Calculated properties

According to HSE06, AgCuSe2Sr in C2/m has a calculated bandgap energy of 1.3 eV.
At the r2SCAN+rVV10 level, I2S3U2 in C2/m shows a hole effective density of states (Nv) at room temperature of 5.7e+19 cm^-3, a spacing between the uppermost valence band and the next one of like spin of 0.01 eV and an absolute energy difference between the majority- and minority-spin VBMs of 0.32 eV.
At the r2SCAN level, CrMoSi4 in P4/mmm shows an average Bader charge of Mo of 0.12 e, an average Bader charge of Cr of 0.41 e and an average Bader charge of Si of -0.13 e.
At the r2SCAN level, Ba3BiPd8 in R3m shows a ⟨V_Bader⟩(Ba) of 23.0 Å³, a ⟨V_Bader⟩(Pd) of 20.1 Å³ and a ⟨V_Bader⟩(Bi) of 25.6 Å³.
At the r2SCAN level, AuCsH3N in C2/c shows a ΔEf of -0.3 eV/atom.
According to r2SCAN, Al2O9P2Rb2 in P-1 has a conduction-band density-of-states effective mass of 0.49 m0, a CB effective density of states at room temperature of 8.5e+18 cm^-3, an energy separation to the next conduction band of 2.46 eV, a hole effective mass of 9.8 m0, a DOS effective mass m*_DOS (holes) of 9.7 m0 and a hole effective density of states (Nv) at room temperature of 7.6e+20 cm^-3.
According to r2SCAN, Ca2Na3O6Tc in C2/m has a ⟨V_Bader⟩(Na) of 8.3 Å³, a ⟨V_Bader⟩(Ca) of 11.4 Å³, a ⟨V_Bader⟩(Tc) of 10.1 Å³ and a ⟨V_Bader⟩(O) of 15.5 Å³.
At the r2SCAN level, Al3Ba2Zn5 in P-4m2 shows an elastic shear modulus of 24.6 GPa, a Young's modulus of elasticity of 63.6 GPa, a Poisson ratio (ν) of 0.29, a theoretical density of 5.05 g/cm^3, a bulk modulus B of 50.6 GPa and an elastic anisotropy index Aᵁ of 1.1.